Calculated properties

compound; case; functional; Bader charge on the Mn atom [e]; nearest-neighbour Mn–Se distance [angstrom]; nearest-neighbour Mn–W distance [angstrom]
one Mn adatom on freestanding perfect 1H-WSe2 monolayer with the in-plane lattice expanded by 6% biaxially; where it lands; r2SCAN+rVV10; 0.72; 2.66; 3.23